Simulation summary

crystal  symmetry  theory  formation enthalpy [eV atom⁻¹]
CaLaMn$_2$Si$_2$  P4mm  r²SCAN  -0.55
CoOs$_3$Ta$_4$  Im-3m  r²SCAN  -0.29
Cu3TeS4  P-43m  GGA-PBE  -0.10
Br$_6$ReV  R-3  r2SCAN+U  -0.65